Relaxed structures from a DFT study of interstitial Cu at the In core of the 30° Shockley partial in InP (F-43m)

They can include metastable forms and reference structures, such as a clean host or a free molecule. Learned potentials proposed many of the starting structures, and made any amorphous part.

The defect in the dipole's cell (CuIn288P288, charge +1), relaxed in r2SCAN:
577
Lattice="22.3452 -20.4671 0.9988 21.172 20.4671 -0.9253 0 0 16.707" pbc="T T T"
P 13.007 9.791 -0.406
In 27.548 7.22 -0.258
P 27.514 9.775 -0.257
In 15.44 10.621 -0.275
In 29.906 10.649 -0.341
P 17.896 6.386 -0.229
P 25.143 6.374 -0.197
In 20.315 7.225 -0.194
P 20.287 9.78 -0.207
In 22.7 10.627 -0.203
P 15.474 13.185 -0.248
P 22.701 13.184 -0.163
In 17.901 14.036 -0.171
In 25.107 14.035 -0.198
P 17.971 16.596 -0.076
P 25.131 16.591 -0.114
In 20.397 17.468 -0.056
In 15.859 0.443 0.033
In 22.94 0.414 0.021
P 13.521 -0.478 0.139
In 27.983 -2.975 0.22
In 13.548 -3.033 0.294
P 30.541 -7.208 0.393
P 32.973 -3.663 0.368
In 11.176 -6.564 0.485
In 32.969 -6.322 0.495
P 11.226 -4.049 0.495
P 8.736 -7.278 0.621
In 6.347 -3.003 0.739
In 35.577 -3.03 0.845
P 6.392 -0.44 0.873
In 4.059 0.47 0.995
Cu 33.428 -1.376 1.081
P 42.952 -0.44 1.102
In 40.56 0.427 1.166
P 4.406 3.005 1.247
P 35.571 -0.429 1.261
In 6.858 3.834 1.306
P 6.921 6.391 1.422
In 35.942 3.913 1.514
P 9.975 -0.635 1.632
P 35.974 6.456 1.557
In 9.359 7.204 1.617
P 11.891 2.923 1.717
P 33.517 3.216 1.684
In 31.142 7.297 1.7
P 31.13 9.841 1.731
In 11.795 10.666 1.664
In 14.302 3.826 1.843
P 14.244 6.383 1.763
P 28.764 6.386 1.826
P 16.657 9.782 1.825
In 26.312 10.627 1.838
P 31.333 -0.509 1.924
In 28.825 3.829 1.883
P 21.525 6.376 1.902
In 16.671 7.223 1.85
In 23.936 7.223 1.891
P 23.905 9.779 1.882
In 19.078 10.628 1.881
P 19.096 13.187 1.921
P 26.306 13.183 1.876
In 21.512 14.043 1.936
P 19.184 2.975 1.951
P 26.429 2.971 1.954
In 21.596 3.822 1.965
P 21.569 16.601 2.03
In 23.98 17.469 2.001
P 24.179 -0.441 2.107
In 12.244 0.412 2.143
In 19.347 0.426 2.131
In 26.575 0.42 2.067
P 16.946 -0.426 2.183
P 19.526 -17.483 2.299
In 21.935 -16.619 2.251
P 22.003 -14.062 2.336
In 24.419 -13.213 2.342
In 21.995 -6.392 2.34
P 21.927 -3.837 2.262
In 17.101 -2.979 2.299
In 24.338 -2.992 2.27
In 17.207 -13.182 2.397
P 24.441 -10.655 2.372
P 17.204 -10.631 2.427
In 19.612 -9.79 2.376
In 26.861 -9.816 2.418
P 26.848 -7.256 2.386
P 19.584 -7.235 2.358
In 14.752 -6.401 2.448
P 29.186 -3.863 2.357
P 14.708 -3.845 2.409
In 29.269 -6.423 2.467
In 9.963 -3.1 2.478
In 31.595 -3.06 2.475
In 33.499 0.846 2.513
P 31.727 -10.684 2.562
In 12.375 -9.813 2.566
P 12.357 -7.264 2.61
P 34.17 -7.215 2.612
In 7.532 -6.432 2.717
In 36.616 -6.433 2.84
P 7.559 -3.881 2.777
In 7.824 0.431 2.804
P 36.693 -3.871 2.964
In 39.135 -3.008 3.026
P 2.971 -0.439 3.101
P 39.327 -0.452 3.225
In 0.583 0.436 3.161
In 36.934 0.385 3.372
P 8.134 2.931 3.378
P 37.086 2.964 3.572
In 10.591 3.724 3.745
P 10.583 6.309 3.728
In 34.779 7.283 3.666
In 32.371 4.035 3.824
P 32.342 6.551 3.803
In 13 7.21 3.833
P 13.006 9.786 3.773
In 29.924 10.664 3.831
P 30.052 2.957 3.949
In 27.556 7.238 3.915
P 27.525 9.793 3.918
In 15.436 10.622 3.906
P 15.466 13.185 3.941
P 15.525 2.971 3.968
In 17.953 3.815 4.024
In 25.215 3.825 4.033
P 17.889 6.372 3.95
P 25.152 6.38 3.976
In 20.308 7.22 3.985
P 20.288 9.778 3.969
In 22.702 10.632 3.974
P 22.717 13.191 4.013
In 17.89 14.036 4.012
In 25.126 14.051 3.978
In 30.163 0.379 4.098
P 22.816 2.97 4.06
P 17.955 16.595 4.12
P 25.192 16.613 4.061
In 20.375 17.463 4.129
P 27.765 -0.452 4.177
P 20.583 -0.437 4.205
In 15.66 0.426 4.235
In 22.975 0.42 4.185
P 23.128 -17.475 4.337
In 25.549 -16.613 4.342
In 20.718 -2.988 4.345
In 18.317 -16.628 4.396
P 25.626 -14.057 4.435
In 20.795 -13.209 4.43
P 23.206 -7.244 4.436
In 18.378 -6.392 4.449
P 18.317 -3.838 4.38
P 25.557 -3.849 4.38
In 27.969 -2.996 4.434
P 13.22 -0.433 4.368
P 18.385 -14.065 4.473
In 28.051 -13.214 4.502
P 28.087 -10.651 4.519
P 20.811 -10.649 4.463
In 16.004 -9.792 4.527
In 23.225 -9.803 4.458
P 15.976 -7.242 4.519
In 25.624 -6.406 4.465
In 13.475 -2.984 4.476
P 13.603 -10.645 4.623
In 30.515 -9.81 4.634
P 30.528 -7.234 4.575
P 32.985 -3.765 4.578
In 11.114 -6.355 4.672
In 32.95 -6.35 4.682
P 11.057 -3.764 4.689
P 8.732 -7.251 4.796
In 6.434 -2.997 4.907
In 35.447 -2.982 5.032
P 6.736 -0.437 4.997
In 4.291 0.428 5.136
P 42.868 -0.443 5.285
In 33.589 0.681 5.286
In 40.478 0.429 5.36
P 4.443 2.982 5.413
P 35.821 -0.48 5.503
In 6.882 3.815 5.464
P 6.931 6.377 5.585
In 35.959 3.913 5.686
P 35.979 6.456 5.743
In 9.362 7.199 5.787
In 11.795 10.659 5.845
P 11.839 2.888 5.925
P 33.56 3.149 5.884
P 14.229 6.359 5.945
In 31.131 7.317 5.911
P 31.125 9.855 5.916
In 14.272 3.794 6.031
In 28.817 3.825 6.021
P 28.759 6.385 5.994
In 16.658 7.21 6.026
P 16.652 9.771 6
In 26.311 10.621 6.015
P 19.191 2.974 6.124
P 26.422 2.968 6.122
In 21.602 3.821 6.14
P 21.528 6.375 6.076
In 23.938 7.22 6.064
P 23.904 9.775 6.058
In 19.074 10.622 6.055
P 19.099 13.181 6.093
P 26.3 13.175 6.058
In 21.513 14.042 6.107
P 31.459 -0.405 6.192
P 21.578 16.601 6.195
In 23.987 17.478 6.159
P 16.968 -0.435 6.28
P 24.159 -0.446 6.292
In 19.363 0.425 6.266
In 26.55 0.416 6.256
In 21.92 -16.616 6.429
P 21.922 -3.839 6.449
P 19.507 -17.482 6.475
P 21.997 -14.058 6.513
In 24.412 -13.201 6.52
P 24.443 -10.644 6.549
P 19.581 -7.235 6.543
In 21.992 -6.394 6.522
P 14.709 -3.854 6.535
P 29.254 -3.823 6.535
In 17.1 -2.987 6.455
In 24.331 -2.996 6.454
In 17.211 -13.182 6.576
P 17.204 -10.63 6.612
In 19.612 -9.79 6.558
In 26.865 -9.803 6.599
P 26.862 -7.241 6.564
In 14.758 -6.408 6.606
In 29.284 -6.388 6.643
In 31.676 -2.933 6.601
In 12.102 0.403 6.564
P 31.728 -10.692 6.739
In 12.375 -9.817 6.704
P 12.359 -7.27 6.699
P 34.165 -7.233 6.791
In 7.527 -6.447 6.906
In 9.927 -3.1 6.918
In 36.599 -6.413 7.023
P 7.528 -3.901 6.998
P 36.648 -3.853 7.129
In 39.089 -2.998 7.208
P 2.998 -0.426 7.188
In 7.679 0.448 7.231
In 0.602 0.436 7.274
P 39.31 -0.445 7.457
In 36.93 0.459 7.618
P 8.089 2.966 7.581
P 9.931 -0.626 7.742
P 37.1 3.011 7.764
In 34.761 7.292 7.845
In 10.559 3.742 7.942
P 10.574 6.321 7.908
In 32.354 3.932 7.977
P 32.349 6.478 7.968
In 12.996 7.211 8.012
P 13.008 9.784 7.953
In 29.905 10.651 8.016
P 15.554 2.976 8.142
P 29.998 3.005 8.126
P 17.896 6.384 8.125
In 27.549 7.217 8.093
P 20.287 9.779 8.146
P 27.514 9.773 8.095
In 15.437 10.623 8.08
In 22.7 10.626 8.15
P 15.47 13.186 8.107
In 30.161 0.461 8.217
P 22.814 2.966 8.239
In 17.968 3.833 8.195
In 25.218 3.817 8.211
P 25.144 6.371 8.154
In 20.315 7.224 8.16
P 22.702 13.183 8.191
In 17.895 14.038 8.183
In 25.108 14.035 8.155
P 25.132 16.591 8.24
P 27.778 -0.438 8.337
P 17.966 16.596 8.277
In 20.391 17.468 8.298
P 20.539 -0.433 8.389
In 15.858 0.443 8.387
In 22.944 0.413 8.368
P 23.134 -17.476 8.501
In 25.558 -16.616 8.499
In 20.698 -2.984 8.523
P 13.521 -0.478 8.493
In 18.332 -16.614 8.583
P 25.629 -14.059 8.6
In 20.8 -13.204 8.611
P 20.817 -10.646 8.641
In 23.23 -9.799 8.637
P 23.213 -7.242 8.613
In 18.363 -6.388 8.629
In 25.629 -6.398 8.64
P 18.293 -3.831 8.559
P 25.572 -3.841 8.552
In 13.548 -3.033 8.648
In 27.988 -2.983 8.591
P 18.393 -14.056 8.654
In 28.058 -13.225 8.668
P 28.089 -10.659 8.692
In 15.986 -9.79 8.706
P 15.955 -7.234 8.701
P 30.527 -7.234 8.749
P 32.979 -3.752 8.736
P 13.575 -10.621 8.802
In 30.515 -9.809 8.807
In 11.177 -6.564 8.84
In 32.946 -6.334 8.846
P 11.226 -4.049 8.849
P 8.736 -7.276 8.976
In 6.348 -3.003 9.093
In 35.42 -2.931 9.204
P 6.39 -0.44 9.226
In 4.056 0.47 9.347
P 42.96 -0.441 9.453
In 40.569 0.426 9.519
P 35.616 -0.397 9.63
P 4.404 3.004 9.6
In 6.857 3.833 9.66
P 6.92 6.389 9.775
In 35.927 3.894 9.876
P 35.97 6.442 9.913
P 9.974 -0.635 9.986
P 33.523 3.133 10.046
In 9.358 7.202 9.971
In 11.794 10.665 10.021
P 11.891 2.923 10.072
P 14.244 6.383 10.119
In 31.141 7.301 10.064
P 31.129 9.843 10.088
In 14.302 3.825 10.198
In 28.82 3.832 10.238
P 28.761 6.39 10.179
In 16.671 7.222 10.204
In 23.937 7.221 10.243
P 16.658 9.78 10.176
P 23.905 9.777 10.235
In 19.078 10.628 10.233
In 26.312 10.625 10.191
P 26.306 13.182 10.229
P 31.265 -0.454 10.323
P 19.185 2.974 10.304
P 26.425 2.97 10.306
In 21.597 3.819 10.317
P 21.526 6.374 10.255
P 19.097 13.187 10.271
In 21.512 14.042 10.288
In 26.567 0.417 10.419
P 21.57 16.601 10.38
In 23.981 17.469 10.354
P 16.948 -0.426 10.537
P 24.172 -0.443 10.458
In 12.244 0.412 10.497
In 19.349 0.425 10.484
In 21.936 -16.619 10.604
P 21.924 -3.839 10.615
In 24.334 -2.994 10.621
P 19.528 -17.483 10.652
P 22.004 -14.061 10.69
In 24.42 -13.212 10.696
P 24.443 -10.653 10.726
In 19.61 -9.792 10.73
P 26.854 -7.25 10.739
P 19.582 -7.237 10.712
In 21.993 -6.393 10.694
P 29.227 -3.842 10.709
In 17.101 -2.979 10.652
In 31.642 -2.952 10.747
In 33.505 0.665 10.673
In 17.202 -13.189 10.752
P 17.202 -10.636 10.781
In 26.863 -9.81 10.771
In 14.752 -6.401 10.802
In 29.273 -6.4 10.814
P 14.708 -3.845 10.762
In 9.962 -3.1 10.832
P 31.726 -10.688 10.916
In 12.375 -9.813 10.923
P 12.357 -7.265 10.964
P 34.165 -7.224 10.959
In 7.532 -6.431 11.072
P 7.559 -3.88 11.131
In 36.6 -6.406 11.18
In 7.823 0.432 11.157
P 36.661 -3.845 11.271
In 39.109 -3.009 11.37
P 2.972 -0.438 11.456
In 0.584 0.436 11.516
P 39.368 -0.461 11.588
In 36.982 0.377 11.696
P 8.133 2.932 11.732
P 37.097 2.958 11.926
In 34.774 7.273 12.019
In 10.591 3.726 12.099
P 10.584 6.311 12.083
P 13.006 9.79 12.131
In 32.377 3.995 12.158
P 32.344 6.521 12.15
In 13 7.213 12.189
In 29.922 10.666 12.186
P 15.527 2.971 12.322
P 30.035 2.974 12.311
P 17.89 6.372 12.304
P 25.151 6.379 12.33
In 20.309 7.219 12.338
In 27.554 7.239 12.269
P 20.289 9.778 12.322
P 27.524 9.794 12.272
In 15.436 10.625 12.253
In 22.703 10.631 12.327
P 15.466 13.189 12.274
In 25.127 14.051 12.332
In 30.113 0.398 12.442
P 22.815 2.969 12.414
In 17.955 3.815 12.378
In 25.214 3.824 12.386
P 22.717 13.191 12.366
In 17.89 14.035 12.362
P 25.192 16.613 12.414
P 27.729 -0.45 12.543
In 22.975 0.418 12.54
P 17.956 16.594 12.457
In 20.375 17.464 12.476
P 20.583 -0.438 12.559
In 15.661 0.426 12.588
P 23.128 -17.474 12.691
In 18.317 -16.626 12.749
In 25.549 -16.612 12.696
P 18.316 -3.84 12.734
P 25.556 -3.849 12.729
In 20.717 -2.99 12.699
P 13.221 -0.433 12.722
P 18.388 -14.065 12.827
P 25.627 -14.055 12.789
In 20.797 -13.208 12.784
P 20.812 -10.649 12.817
In 23.226 -9.802 12.811
P 23.206 -7.244 12.79
In 18.377 -6.393 12.803
In 25.624 -6.405 12.816
In 13.475 -2.984 12.829
In 27.968 -2.992 12.762
In 28.052 -13.211 12.855
P 28.089 -10.648 12.871
In 16.002 -9.796 12.88
P 15.975 -7.245 12.873
P 30.531 -7.226 12.922
P 32.982 -3.734 12.895
P 13.602 -10.652 12.977
In 30.516 -9.801 12.983
In 11.114 -6.355 13.026
In 32.947 -6.318 13.009
P 11.057 -3.764 13.043
P 8.732 -7.25 13.151
In 6.434 -2.996 13.261
In 35.444 -2.97 13.356
P 6.736 -0.436 13.351
In 4.291 0.43 13.491
In 33.589 0.66 13.469
P 42.878 -0.443 13.646
In 40.489 0.43 13.723
P 35.827 -0.477 13.821
P 4.444 2.984 13.767
In 6.883 3.818 13.818
P 6.933 6.382 13.938
In 35.954 3.898 14.032
P 35.979 6.444 14.095
In 9.364 7.207 14.14
P 33.566 3.105 14.212
In 11.793 10.677 14.197
P 11.84 2.888 14.278
P 14.23 6.36 14.299
In 31.136 7.309 14.252
P 16.652 9.773 14.35
P 31.126 9.849 14.266
In 14.273 3.795 14.385
In 28.808 3.836 14.375
P 21.528 6.374 14.43
P 28.757 6.393 14.351
In 16.659 7.212 14.378
In 23.938 7.221 14.418
P 23.903 9.776 14.412
In 19.075 10.622 14.408
In 26.31 10.621 14.369
P 19.099 13.182 14.444
P 26.299 13.175 14.412
P 31.466 -0.375 14.517
P 19.191 2.974 14.479
P 26.416 2.971 14.48
In 21.602 3.82 14.494
In 21.514 14.042 14.459
P 21.577 16.601 14.546
In 23.987 17.478 14.511
P 16.969 -0.436 14.634
In 19.363 0.425 14.62
In 26.539 0.419 14.62
P 24.152 -0.446 14.654
P 19.51 -17.481 14.829
In 21.922 -16.615 14.784
P 21.922 -3.84 14.802
In 17.101 -2.987 14.808
In 24.332 -2.996 14.803
P 21.999 -14.058 14.867
In 17.209 -13.186 14.928
In 24.414 -13.2 14.874
P 24.446 -10.642 14.902
In 19.611 -9.792 14.911
P 19.58 -7.236 14.897
P 26.866 -7.238 14.916
In 21.991 -6.395 14.874
P 14.709 -3.855 14.888
P 29.242 -3.819 14.874
In 31.646 -2.899 14.891
In 12.102 0.404 14.917
P 17.203 -10.634 14.966
In 26.868 -9.8 14.951
In 14.758 -6.409 14.959
In 29.287 -6.382 14.986
P 31.729 -10.682 15.09
In 12.374 -9.819 15.056
P 12.359 -7.272 15.052
P 34.165 -7.203 15.131
In 7.526 -6.447 15.26
In 9.926 -3.099 15.271
In 36.613 -6.43 15.363
P 7.527 -3.9 15.352
P 36.683 -3.869 15.431
P 3.002 -0.426 15.544
In 39.12 -2.993 15.552
In 0.606 0.437 15.633
In 7.68 0.449 15.584
P 39.298 -0.442 15.815
In 36.901 0.44 15.934
P 8.09 2.968 15.934
P 9.931 -0.626 16.096
P 37.093 2.994 16.119
In 34.762 7.29 16.191
In 10.56 3.745 16.295
In 32.349 3.921 16.28
P 10.575 6.325 16.26
P 32.351 6.47 16.312
In 12.996 7.215 16.364
In 30.177 0.461 16.541
P 15.555 2.976 16.495
P 29.996 3.003 16.477
In 17.968 3.834 16.549
P 22.812 2.967 16.595
In 25.216 3.82 16.568
P 20.537 -0.433 16.745
P 27.792 -0.431 16.697
P 23.136 -17.474 16.856
In 18.327 -16.621 16.935
In 25.56 -16.613 16.854
P 18.294 -3.831 16.913
P 25.571 -3.84 16.905
In 20.7 -2.984 16.877
P 18.391 -14.061 17.006
P 25.633 -14.055 16.954
In 20.799 -13.206 16.963
In 28.062 -13.219 17.022
P 20.817 -10.648 16.994
P 28.097 -10.65 17.046
In 23.23 -9.8 16.989
P 23.214 -7.242 16.966
In 18.363 -6.388 16.982
In 25.63 -6.398 16.99
In 15.986 -9.79 17.058
P 15.955 -7.234 17.054
P 13.574 -10.623 17.153
In 30.524 -9.795 17.159
